Compound; Symmetry; System; Functional; Result
rhombohedral iron chlorine boracite; R3c, no. 161; 300 K; r2SCAN+U; "κL,a 9.2 W m⁻¹ K⁻¹; κ_lat (b axis) 9.2 W m⁻¹ K⁻¹; LTC along the c-axis 11 W m⁻¹ K⁻¹"
Ba2Ni(PO4)2; P21/c; -; r2SCAN+U and HSE06; "frequency of the strongest IR mode 999 cm-1; highest infrared intensity among the vibrational modes 1561 km/mol; sum of IR intensities 7952 km/mol; highest LO frequency of the IR-active modes 1169 cm-1"
orthorhombic Hg5O4Br2; Ibam, no. 72; -; r2SCAN; "frequency of the strongest IR mode 571 cm-1; highest infrared intensity among the vibrational modes 1006 km/mol; sum of IR intensities 3865 km/mol; highest LO frequency of the IR-active modes 607 cm-1"
triclinic H14SiC4N2F6; P-1, no. 2; -; r2SCAN and r2SCAN+rVV10; highest LO frequency of the IR-active modes 3449 cm-1